DFT results

Compound & Symmetry & System & Method & Result \\
\hline
V2Cr3 & I4/mmm & -2% biaxial strain in the (001) plane & r2SCAN & electronic density of states near the Fermi level (within about 0.2 eV) 0.627 states/eV per atom; energy difference ΔE with respect to the unstrained lattice 15.90 meV/atom; half-trace of the in-plane stress tensor (compression negative) -10.70 GPa \\
Zr6Y2SO & No. 225 & using the Sc2Zr6SO cell parameters & PBEsol & electronic density of states near the Fermi level (within about 0.2 eV) 0.723 states/eV per atom \\